Simulation summary

Task: estimate the r2SCAN+rVV10 result for the reaction Si-CH3 + H2S → Si-SH + CH4 of one molecule with one Si-CH3 bond in porous methylated silica glass (SiCOH) containing two CH3 groups per three Si (modeled by Si27C18O45H54) (on average for 3 bonds taken as representative) (remark: this method missed its lab check on reaction energies; the glass is a bond-switching model).
Answer: ΔE_rxn (vs. free molecule + empty glass, by-product removed to the gas phase, negative = favourable) -0.64 eV